DFT results

crystal  space group  system  functional  remark  result
amorphous InGaZnO4  -  O atom (bonded to 1 In, 1 Ga and 1 Zn; 3.47 Å from the defect) at an O vacancy holding one H (charge -1; as H on metal; the missing O was bonded to 2 In and 2 Zn; nearest metals In at 2.0 Å, Zn at 2.0 Å, In at 2.5 Å, Zn at 2.8 Å and Ga at 3.6 Å)  r2SCAN meta-GGA  such values missed their lab check; a learned potential made the glass; it may ionize in a larger cell; metals trap two of the electrons, and in HSE06 such forms are almost never as stable as charge +1  quadrupole coupling C_Q of ¹⁷O 5.13 MHz; field-gradient asymmetry η 0.16
amorphous In-Ga-Zn oxide (In:Ga:Zn = 10:1:1)  -  O atom (neighbours Zn at 2.02 Å (which has 5 O), In at 2.12 Å (5 O), In at 2.19 Å (6 O), In at 2.23 Å (6 O); 2.54 Å from the defect) at an O vacancy (charge 0; the missing O was bonded to 4 In; nearest metals In at 1.7 Å, In at 2.3 Å, In at 2.6 Å, In at 2.7 Å and Ga at 3.4 Å)  r2SCAN with a full core hole  such values missed their lab check; a learned potential made the glass; it may ionize in a larger cell  shift of the onset of the O K-edge absorption (relative to the same atom without the defect) -0.39 eV; shift of the centroid of the O K-edge absorption (relative to the same atom without the defect) -0.22 eV
gas-phase dissociative electron attachment e⁻ + ZnEt2(OMe2) → ZnEt(OMe2)⁻ (as loosely held pieces) + C2H5  -  -  ωB97M-V//ωB97X-D3(BJ)  not checked against measurements  thermochemical threshold energy at 0 K 2.14 eV
activated complex in the gas-phase addition reaction between MoO2Br2 and HI that gives MoO(OH)Br2I  -  reaction path with 2S+1 = 1  ωB97X-D3(BJ)  -  H-I distance (breaking bond) 1.91 Å; H-I Mayer bond order (breaking bond) 0.49; Mo-I distance (forming bond) 3.16 Å; Mo-I Mayer bond order (forming bond) 0.52; H-O distance (forming bond) 1.21 Å; H-O Mayer bond order (forming bond) 0.43
SiCl4(ads) → SiCl3(ads) + Cl(ads) on Si-terminated CoSi2(111)  -  -  rev-vdW-DF2  not checked against measurements  reaction energy (each species adsorbed separately) -0.87 eV
the reaction NH2* + O* → NH* + OH* on Si-terminated tetragonal WSi2(112)  -  -  rev-vdW-DF2  not checked against measurements; the surface itself rearranges  reaction energy (each species adsorbed separately) 0.04 eV
Si(OEt)4 adsorbed on fluorinated wurtzite ZnO(10-10), with 11.9 F per nm²  -  adsorbed as the whole molecule, 0.50 per square nanometre  r2SCAN+rVV10  the surface is metastable, as it has a lower form; a bond of the surface opens  shortest bond from adsorbate O to surface Zn 2.00 Å; largest change in C-O bond length on adsorption 0.059 Å; largest change in Si-O bond length on adsorption 0.046 Å; largest change in C-C bond length on adsorption -0.010 Å
interstitial H near the interface of monoclinic HfO2(001) on amorphous SiO2  -  1.5 Å into the amorphous SiO2 from interface 1, bonded to 1 O at charge +1, bonded to 1 Si at charge -1  HSE06 hybrid DFT  one site in one model; the H stays a proton, with its electrons on the stack's own atoms; this method missed its lab check  effective correlation energy U (charge 0) -2.34 eV
atomic Cl adlayer on the Si/Ti-terminated C54-TiSi2(131) surface (a < b < c)  -  in-plane cell area 1.11 nm²  RPBE//rev-vdW-DF2  not checked against measurements; the surface itself rearranges; at best metastable in rev-vdW-DF2; a forced packing, past saturation  mean formation energy per adsorbate (11.8 per nm², against Cl2(g)) -1.09 eV
bare Ge(100), with buckled dimers (p(2×2))  -  F atom (bonded to Ge of the surface; F-surface Ge 1.76 Å) of reacted XeF2 (split into Xe (with no bond to the surface) and 2 × F (on Ge)), coverage 0.78 per nm²  r2SCAN on r2SCAN+rVV10 geometries  other products may be lower  Bader charge of F (ground state) -0.72 e; Bader charge of F (with the core hole, counting its charge) 0.00 e; adsorbate's gain of Bader electrons with the core hole (which overstates the charge transfer) 0.26
model Ru native oxide: disordered RuO2 overlayer on Ru(0001), 3.8 OH per nm²  -  reaction Ru(tmm)(CO)3 → Ru(tmm)(CO)2* + CO (Ru(tmm)(CO)3 = tricarbonyl(trimethylenemethane)ruthenium) at a full inhibitor layer of aniline (bound by aniline + OH* → C6H6N* + H2O; 3.8 per nm²), at a gas pressure of 10 Pa, in a 1.57 nm² simulation cell  transition-state theory on r2SCAN+rVV10  not checked against measurements; from a constrained structure, not a true saddle; one patch of a glass that a learned potential made; the final products' energy is unknown; with estimated vibrations  log10 of the net rate per site in s⁻¹, ignoring competing reactions (150 °C) -38.7; log10 of the net rate per site in s⁻¹, ignoring competing reactions (250 °C) -31.5; log10 of the net rate per site in s⁻¹, ignoring competing reactions (350 °C) -26.6
4H-CSi  -  zinc substituting for silicon (ZnSi), 4H polytype, charge 0, spin 1, on the hexagonal site of Si, about Cs symmetry, nucleus: Si with 4 C at 1.85 to 1.89 Å, 1.85 Å from the atom with the most spin, mean of 2 alike  HSE06 hybrid DFT  the isotropic part lacks core polarization  isotropic ²⁹Si hyperfine coupling a 11.0 MHz; axial ²⁹Si hyperfine coupling b (A∥ = a + 2b) -0.40 MHz
C15 Al2Sc  -  -  DFT (PBEsol)  not checked against measurements  Fermi surface area summed over both spins 22.1 Å⁻²; mean Fermi velocity 4.44 ×10⁵ m/s; density of states at the Fermi level 0.624 states/(eV atom)
Si dangling bond back-bonded to one Ge, one O and one Si near the interface of HfO2/SiO2 on Si0.75Ge0.25(001) pseudomorphically strained to Si  -  0.6 Å into the Si0.75Ge0.25 from interface 1, the upper (001) face of Si0.75Ge0.25 against SiO2, total charge 0, reaction: Si• + NH3 → Si-NH2 + H  r2SCAN + transition-state theory with a kT/h prefactor  one path at one site in one model; the bonds that change differ from those named; the released atom ends up bonded, not free; the products have a lower arrangement; not checked against measurements  log10 of the zero-point-corrected reverse rate per second (at 125 °C) 10.8; log10 of the zero-point-corrected reverse rate per second (at 400 °C) 11.9
CH2CH(CH2)O(ads) → CH2CHCH2(ads) + O(ads) on the Ir(211) surface  -  -  RPBE//rev-vdW-DF2  not checked against measurements  reaction energy (each species adsorbed separately) -1.56 eV
bare Mo(110) versus amorphous Si3N4 with 4.3 NH2 and 4.3 NH per nm²  -  initial uptake of bis(tert-butylimido)bis(dimethylamido)molybdenum after the inhibitor acetylacetone (enol) (100 Pa; a full layer wherever it stays), precursor at 10 Pa  transition-state theory on rev-vdW-DF2//r2SCAN+rVV10 (no better than guessing on published processes)  this method missed its lab check on sticking probabilities; first steps on ideal surfaces, not a film's selectivity; one patch of a glass that a learned potential made; the slab has a lower form; this approach missed its lab check on selectivity; uptake on Mo(110) may be too low  log10 of the uptake rate on Mo(110) over that on Si3N4 (150 °C) -50.7; log10 of the uptake rate on Mo(110) over that on Si3N4 (250 °C) -41.3; log10 of the uptake rate on Mo(110) over that on Si3N4 (350 °C) -34.8
Zr(OH)4(H2O)2 + H2O2 = Zr(O2)(OH)2(H2O)2 + 2 H2O (aqueous)  -  ligand, in any protonation state: peroxide  ωB97M-V/SMD//B3LYP-D4 with 12 explicit outer waters  not checked against measurements, and ωB97M-V/SMD's mean absolute error on binding constants is 1.8 log units  log10 of the equilibrium constant at 25 °C 0.5; standard Gibbs energy of reaction at 25 °C -2.7 kJ/mol
Al  Fm-3m, cubic  nitrogen interstitial (N_i)  LAK + defect scattering theory  -  residual resistivity in the dilute limit 3.94 μΩ cm per at.%
extra Si atom adsorbed on the terminating Si layer of CsCl-type OsSi(111)  -  bulk-truncated surface, most stable termination  r2SCAN meta-GGA  not checked against measurements; this ideal face wouldn't be stable in equilibrium; uses lower magnetic states in which it wasn't relaxed  effective formation energy (against the bulk, stoichiometric crystal at 300 °C) 0.07 eV
cassiterite (O2Sn)  -  silver interstitial (Ag_i), best-case growth conditions for incorporation, μ_Ag = 0 eV with the elemental standard state as zero  r2SCAN with HSE06 band edges  a lower state may be missing; not checked against measurements  formation energy with Fermi level at valence band top (charge +2) 0.37 eV; formation energy with Fermi level at valence band top (charge +1) 1.80 eV; formation energy with Fermi level in mid gap 3.22 eV
the reaction Ti(CH3)2* → Ti(CH2)(CH3)* + H* on Al-terminated Al3Ti(110)  -  -  rev-vdW-DF2  the barrier may be too low, as DFT didn't follow the whole path  C-H distance in the transition state (breaking bond) 1.67 Å; magnitude of the transition state's imaginary frequency (rigid slab) 986 cm-1; net Bader charge on the adsorbate in the transition state -0.91 e; zero-point correction to the forward barrier -0.14 eV
surface reaction RuO3_ads → RuO2_ads + O_ads on Ru(0001) with 5.9 × 10¹⁴ cm⁻² of preadsorbed N  -  in-plane cell area 1.02 nm²  rev-vdW-DF2  this method missed its lab check on clean surfaces' barriers  activation barrier from the adsorbed reactant 0.19 eV; reverse activation barrier from the separately adsorbed products 0.57 eV; energy of the transition state less that on the clean surface, both relative to the gas 1.23 eV
amorphous SiO2 with 4.1 OH/nm²  -  reaction Ru(tmm)(CO)3 → Ru(tmm)(CO)2* + CO (Ru(tmm)(CO)3 = tricarbonyl(trimethylenemethane)ruthenium) at a full inhibitor layer of trimethoxy(propyl)silane (bound by Si(nPr)(OMe)3 + H* → SiC5H13O2* + CH4O; 2.8 per nm²), less one molecule per cell,, A = 1.45 nm² per cell  rev-vdW-DF2//r2SCAN+rVV10  not checked against measurements; one patch of a glass that a learned potential made; the separated products may be too high; the slab has a lower form  reaction energy (from the separated reactants to the separated products) 0.84 eV
amorphous phase of In-Ga-Zn-O with 2:3:1 cation stoichiometry  -  O atom (bonded to 1 In and 2 Ga; 3.19 Å from the defect) at an O vacancy (charge 0; the missing O was bonded to 1 In and 2 Ga; nearest metals Ga at 1.4 Å, Ga at 1.7 Å, In at 2.3 Å, Ga at 3.5 Å and Zn at 3.6 Å)  r2SCAN meta-GGA  not checked against measurements; a learned potential made the glass; with the core hole its sign may differ  initial-state O 1s binding-energy shift (relative to its element's mean in the defect-free film) -0.27 eV; initial-state O 1s binding-energy shift (relative to the same atom without the defect) -0.21 eV